Pt(111) (clean surface), Al atom (in AlCl2; bonded to 2 Cl, and to 2 Pt of the surface) of the adsorbed product of the step AlCl3 → AlCl2* + Cl*, surface coverage 0.94 nm⁻² by r²SCAN+rVV10 (remark: the program warned about the relaxation's electronic state; the product may have lower forms) => shortest bond length Al-Cl 2.09 Å, longest bond length Al-Cl 2.21 Å, bond length Al-Pt (to the surface) 2.42 Å, height above the adsorbate-free surface's top heavy atom 2.0 Å